Compound; Space group; System; Functional; Remark; Result
Sr2ZrRuO6; C2/m; -; SevenNet-0 (machine-learned potential); -; "modulus of rigidity (Hill average) 50.83 GPa; Young's modulus (Voigt–Reuss–Hill average) 137.4 GPa"
SnF2; #92; uniaxial [100] strain of -1.6%; LDA; -; calculated electronic band gap 3.17 eV
Ti5NbC2N2; #5; -; GFN1-xTB (tight binding); without LO-TO splitting; highest phonon wavenumber at q = 0 (without LO–TO splitting) 598 cm^-1
Au3La3As4; #220; -; GGA-PBEsol; -; ΔEf -0.94 eV per atom
Al3As2Sb; #156; -4.5% isotropic strain within the (11-20) plane; PET-OMat-S+D3(BJ) (machine-learned potential); -; "ΔE vs. the undeformed cell 41.47 meV atom⁻¹; mean in-plane stress σ∥ (positive = tensile) -5.864 GPa"
WCaBa2O6; #87; +1.2% isotropic strain within the (110) plane; GGA-PBEsol; -; "lowest optical-branch frequency at the BZ center (negative for an imaginary mode) 41.42 cm^-1; direction-averaged optical dielectric constant 4.565; directionally averaged long-wavelength refractive index 2.137"
ZrGeCSi; #156; -; GGA-PBEsol; -; "ρ 4.687 g cm⁻³; ⟨dNN⟩ 2.090 Å; lattice constant a 3.796 Å; c 5.789 Å; average Zr-site bond length (3 nearest neighbors) 2.193 Å"
GeBi2Se2Te2; #44; -; MACE-MPA-0 (machine-learned potential); -; cell volume per atom 32.3 Å3/atom